Simulation summary

| crystal | space group | case | functional | D(E) averaged from about 0.2 eV below to about 0.2 eV above E<sub>F</sub> [states/eV per atom] |
|---|---|---|---|---|
| Sc<sub>3</sub>AlC | No. 194 | at the lattice parameters of Sc<sub>3</sub>AlO | rev-vdW-DF2 | 0.382 |